Simulation summary

LaAu2Zn6 (P4/mmm) was studied in r2SCAN meta-GGA, where its quadrupole coupling size (Au) equals 148 MHz and its highest NQR line (Au) equals 74.0 MHz.
rhombohedral Y₆IO₁₂ (R3̄) was studied in r2SCAN meta-GGA, where its net moment equals 0.00 μB per atom.